{"compound": "Ca2CdO3", "space_group": "Immm", "system": "(001) surface, 15.0 Å film", "method": "HSE06", "surface energy [J/m2]": 1.53}